substitutional N on an O site with added H near the amorphous SiO2/amorphous InGaZnO4 interface, depth in a-InGaZnO4 = 6.5 Å, relative to interface 1 by HISS (remark: one site in one model; includes a wider rearrangement of the stack; an unsure charge correction; the passivant doesn't stay bonded at the defect; not checked against measurements) → binding energy (positive if bound) relative to a free H atom (charge +5 before and after) 4.18 eV, binding energy (positive if bound) relative to a free H atom (charge +4 before and after) 2.56 eV, binding energy (positive if bound) relative to a free H atom (charge +3 before and after) 3.07 eV, binding energy (positive if bound) relative to a free H atom (Fermi level at the VBM of amorphous InGaZnO4) 6.41 eV, binding energy (positive if bound) relative to a free H atom (Fermi level at mid-gap of amorphous InGaZnO4) 4.64 eV